First-principles data

* Hg2MgSSe2 [P-3m1]: PBEsol density of states within about 0.2 eV of the Fermi level 0.413 states/eV per atom, elastic constant C11 97.79 GPa, elastic constant C12 60.31 GPa, elastic constant C13 55.44 GPa, elastic constant C33 100.3 GPa, elastic constant C44 -2.72 GPa
* GaSr3 [P4/mmm, #123]: LDA density of states within about 0.2 eV of the Fermi level 0.880 states/eV per atom, shear modulus (Hill average) 12.57 GPa, Young's modulus (Hill average) 32.16 GPa, elastic constant C11 44.53 GPa, elastic constant C12 13.25 GPa, elastic constant C13 19.57 GPa
* Ru5W2 [R-3m, #166]: GAM density of states within about 0.2 eV of the Fermi level 1.155 states/eV per atom
* VNi3Se4 [P-42m], -1% biaxial strain in the (001) plane: PBEsol density of states within about 0.2 eV of the Fermi level 1.006 states/eV per atom, energy relative to the unstrained cell 1.015 meV/atom, mean in-plane stress, positive in tension -0.921 GPa